Simulation summary

Calculations on Co on Ag's site at the 1/2⟨110⟩ edge dislocation in Ag (Fm-3m) (Burgers vector 1/2⟨110⟩, line along ⟨112⟩, glide plane (111), one defect per 9.9 Å of line) with GGA-PBEsol yield a d_NN(Co) in the bulk of 2.81 angstrom, a Löwdin partial charge of Co in bulk material of 0.15 e and a Hirshfeld magnetic moment of Co in the bulk of 1.69 Bohr magnetons. With GGA-PBEsol, we obtain for Nb-site Co impurity at the screw dislocation (b = 1/2⟨111⟩) in niobium (Nb) (Im-3m) (Burgers vector b = 1/2⟨111⟩, ξ = ⟨111⟩, linear defect density of 1 per 8.5 Å) a shortest bond length of Co at the dislocation core of 2.67 angstrom, a net charge of Co at the dislocation core from Löwdin population analysis of 0.38 e, a distance of the lowest-energy site from the dislocation core centre of 8.9 angstrom and a percentage excess in Voronoi volume at its preferred site in the pristine core of -0.6 %. Calculations on one additional Co atom in an amorphous SiOₓ network with x = 1.75 (for q = 0, averaged over cells with only the lowest-energy site of each counted) with r²SCAN (remark: this method missed its lab check; the glass is a bond-switching model) yield a nearest-neighbour distance from Co of 2.05 angstrom.